Simulation summary

Q: What does rVV10 give for a 2D sheet of ReMo3WS10 (Cm, monoclinic) (1 monolayer)?
A: The density of states N(E) averaged over approximately EF ± 0.2 eV is 0.398 states/eV per atom.

Task: estimate the optPBE-vdW result for the In2Zr6N (111) surface (Fm-3m, cubic) (film thickness 5.1 Å) (remark: doubtful).
Answer: density of states N(E) averaged over approximately EF ± 0.2 eV 1.441 states/eV per atom

Task: estimate the TM result for a 2D sheet of tantalum diselenide (TaSe2) (Cmce, orthorhombic) (thickness of 2 layers).
Answer: density of states N(E) averaged over approximately EF ± 0.2 eV 0.828 states/eV per atom

Q: What does r2SCAN give for the MoY6Sb2 (10-10) surface (P-62m, hexagonal) (film thickness 14.0 Å)?
A: The density of states N(E) averaged over approximately EF ± 0.2 eV is 0.723 states/eV per atom.